{"compound": "P21/c monoclinic HfO₂ with 3.12% Gd and 3.12% Sc cation-site substitution and 1.56% compensating O-site vacancies", "system": "zero pressure, one Hf₃₀GdScO₆₃ SQS", "method": "r2SCAN+rVV10", "mean Bader charge of Gd [e]": 2.20, "mean Bader charge of Hf [e]": 2.72, "mean Bader charge of Sc [e]": 2.09, "mean Bader charge of O [e]": -1.36}
{"compound": "Hf₀.₅Zr₀.₅O₂ in the polar orthorhombic Pca2_1 structure with Gd replacing 6.25% and Si replacing 3.12% of the cations, charge-balanced by vacancies on 1.56% of the O sites", "system": "zero pressure, one Zr₁₅Hf₁₄Gd₂SiO₆₃ SQS", "method": "r2SCAN+rVV10", "mean Bader charge of Gd [e]": 2.21, "mean Bader charge of Hf [e]": 2.73, "mean Bader charge of Zr [e]": 2.69, "mean Bader charge of Si [e]": 3.30, "mean Bader charge of O [e]": -1.37}
{"compound": "ZrO₂ (polar orthorhombic Pca2₁) doped with Gd on 12.5% of the cation sublattice and charge-balanced by vacancies on 3.12% of O sites", "system": "zero pressure, one Zr₂₈Gd₄O₆₂ SQS", "method": "r2SCAN+rVV10", "remark": "a more distorted form of the stress-free polar phase is lower", "mean Bader charge of Gd [e]": 2.21, "mean Bader charge of Zr [e]": 2.68, "mean Bader charge of O [e]": -1.35}
{"compound": "ZrO₂:Gd,Nb (3.12 and 3.12 cat%, respectively) in the monoclinic P21/c phase", "system": "zero pressure, one Zr₃₀GdNbO₆₄ SQS", "method": "r2SCAN+rVV10", "mean Bader charge of Gd [e]": 2.19, "mean Bader charge of Zr [e]": 2.68, "mean Bader charge of Nb [e]": 2.87, "mean Bader charge of O [e]": -1.34}
{"compound": "monoclinic HfO₂, space group P21/c, doped with gadolinium (6.25% of cation sites) and containing 1.56% compensating oxygen vacancies", "system": "lattice-matched to the polar phase's (111) plane under +3% biaxial strain, own minimum-energy orientation, cation disorder from a single Hf₃₀Gd₂O₆₃ SQS", "method": "r2SCAN+rVV10", "mean Bader charge of Gd [e]": 2.20, "mean Bader charge of Hf [e]": 2.72, "mean Bader charge of O [e]": -1.36}
{"compound": "polar orthorhombic (Pca21) Hf0.5Zr0.5O2 with Gd on 6.25% of the cation sites and compensating vacancies on 1.56% of the O sites", "system": "(001) film at +2% biaxial strain, one quasi-random Hf15Zr15Gd2O63 cell", "method": "r2SCAN+rVV10", "mean Bader charge of Gd [e]": 2.20, "mean Bader charge of Hf [e]": 2.73, "mean Bader charge of Zr [e]": 2.69, "mean Bader charge of O [e]": -1.36}
{"compound": "ZrO₂ (polar orthorhombic Pca2₁) doped with Gd on 6.25% of the cation sublattice and charge-balanced by vacancies on 1.56% of O sites", "system": "(001) growth plane, -3% biaxial strain, disorder represented by a single quasi-random Zr₃₀Gd₂O₆₃ supercell", "method": "r2SCAN+rVV10", "mean Bader charge of Gd [e]": 2.21, "mean Bader charge of Zr [e]": 2.68, "mean Bader charge of O [e]": -1.35}
{"compound": "HfO₂ in the polar orthorhombic Pca2_1 structure with Gd replacing 12.5% and Ti replacing 6.25% of the cations, charge-balanced by vacancies on 3.12% of the O sites", "system": "zero pressure, one Hf₂₆Gd₄Ti₂O₆₂ SQS", "method": "r2SCAN+rVV10", "remark": "the polar phase is strongly distorted", "mean Bader charge of Gd [e]": 2.21, "mean Bader charge of Hf [e]": 2.72, "mean Bader charge of Ti [e]": 2.33, "mean Bader charge of O [e]": -1.36}
{"compound": "Hf₀.₅Zr₀.₅O₂ in the polar orthorhombic Pca2_1 structure with Gd replacing 3.12% and Sc replacing 3.12% of the cations, charge-balanced by vacancies on 1.56% of the O sites", "system": "zero pressure, one Hf₁₅Zr₁₅GdScO₆₃ SQS", "method": "r2SCAN+rVV10", "mean Bader charge of Gd [e]": 2.18, "mean Bader charge of Hf [e]": 2.73, "mean Bader charge of Zr [e]": 2.69, "mean Bader charge of Sc [e]": 2.14, "mean Bader charge of O [e]": -1.36}
{"compound": "Gd,F-codoped monoclinic Hf₀.₅Zr₀.₅O₂ (P21/c) with Gd on 3.12% of cation sites and F on 1.56% of anion sites", "system": "zero pressure, one Zr₁₆Hf₁₅GdO₆₃F SQS", "method": "r2SCAN+rVV10", "mean Bader charge of Gd [e]": 2.21, "mean Bader charge of Hf [e]": 2.72, "mean Bader charge of Zr [e]": 2.68, "mean Bader charge of O [e]": -1.35, "mean Bader charge of F [e]": -0.80}
{"compound": "HfO₂ in the polar orthorhombic Pca2_1 structure with Gd replacing 6.25% and Si replacing 3.12% of the cations, charge-balanced by vacancies on 1.56% of the O sites", "system": "zero pressure, one Hf₂₉Gd₂SiO₆₃ SQS", "method": "r2SCAN+rVV10", "mean Bader charge of Gd [e]": 2.21, "mean Bader charge of Hf [e]": 2.73, "mean Bader charge of Si [e]": 3.30, "mean Bader charge of O [e]": -1.38}
{"compound": "tetragonal (P42/nmc) HfO2 with Gd on 12.5% of the cation sites and compensating vacancies on 3.12% of the O sites", "system": "clamped to the polar phase's (111) plane at -2% biaxial strain, in its own lowest orientation, one quasi-random Hf28Gd4O62 cell", "method": "r2SCAN+rVV10", "remark": "the tetragonal cell is distorted, and is tetragonal only on average", "mean Bader charge of Gd [e]": 2.21, "mean Bader charge of Hf [e]": 2.73, "mean Bader charge of O [e]": -1.38}